DFT results

Crystal & System & Theory & Remark & Result \\
\hline
amorphous In-Ga-Zn oxide (In:Ga:Zn = 2:1:1) & In atom (neighbours O at 1.97, 2.04, 2.07 and 2.23 Å; nearest metal In at 3.16 Å; 2.47 Å from the defect) at an O vacancy (charge +2; the missing O was bonded to 2 In and 1 Zn; nearest metals In at 2.5 Å, In at 2.5 Å, Zn at 2.6 Å, Ga at 2.7 Å and Ga at 3.4 Å) & LAK ΔSCF on r2SCAN geometries & not checked against measurements; a learned potential made the glass; without the cell's charged background, about 0.2 eV higher per unit of positive charge & XPS chemical shift ΔE$_{b}$ of the In 3d level relative to its mean in the defect-free film 0.47 eV \\
anatase (TiO$_{2}$)_8 containing 4 substitutional Zr at Ti positions & one quasi-random cell, stress-free & r2SCAN+rVV10 & this method missed its lab check; these methods wrongly put other TiO2 phases below rutile & energy relative to rutile -11.4 meV per formula unit \\
adsorbed Cu cluster of 6 atoms on alpha-cristobalite SiO$_{2}$ (101) having 4.9 Si-H sites per nm² & unreacted with the surface & HSE06+D3(BJ)//r2SCAN+rVV10 & the same calculation in r2SCAN+rVV10 missed its lab check; rests on an intact structure that is metastable against reacting with the surface; the flat form isn't level & energy of the heaped or upright form less the flat-lying form -0.36 eV \\
TiN(111), with a full layer of F in the places of the next N & H2 adsorbed, 0.93 nm² cell & optB88-vdW//r2SCAN+rVV10 & not checked against measurements & molecular E$_{ads}$, negative for exothermic adsorption -0.07 eV \\
reaction Ru(Me-amd)2(CO)2* → Ru(Me-amd)2(CO)* + CO* on Ru(0001) precovered with 12.6 Si per nm² & 1.59 nm² cell, Me-amd: N,N'-dimethylacetamidinate & rev-vdW-DF2 & this method missed its lab check on clean surfaces' barriers; the surface itself rearranges; an adsorbed state may be short-lived; the layer has a lower arrangement that the search missed; the layer rearranges into a lower form than its reference; the search may have missed a lower arrangement of the layer; DFT didn't follow the whole path & barrier height from the adsorbed reactant to the transition state 0.47 eV \\
N2H4 adsorbed on hydroxylated α-Al2O3(0001), with 15.3 bridging OH per nm² & coverage 0.73 per nm², intact & ωB97M-V//r2SCAN+rVV10 & not checked against measurements & adsorbate binding energy E$_{b}$ (more negative = stronger binding) -0.64 eV \\
periodic stack of TiO$_{2}$ and ZrO$_{2}$ (001) layers sharing one rutile lattice & 3 and 1 cation planes in turn, stress-free, space group Imma & r2SCAN+rVV10 & not checked against measurements & normalised weight w_O at the valence band edge 0.99; proportion of the conduction band edge derived from titanium states 0.93 \\
non-crystalline TiO$_{2}$ with 4.1 surface OH groups per square nanometer & reaction Ru(tmm)(CO)3 → Ru(tmm)(CO)2* + CO (Ru(tmm)(CO)3 = tricarbonyl(trimethylenemethane)ruthenium) at a full inhibitor layer of ethanol (bound by EtOH + OH* → C2H5O* + H2O; 4.1 per nm²), less one molecule per cell,, 1.46 nm² cell & r2SCAN+rVV10 & not checked against measurements; an unconfirmed saddle; one patch of a glass that a learned potential made & saddle-point energy relative to the isolated reactants 1.11 eV; reaction barrier from the adsorbed state 1.74 eV; ΔE‡ shift of the TS level by the inhibitor (inhibited − uninhibited, best site on each) 0.13 eV \\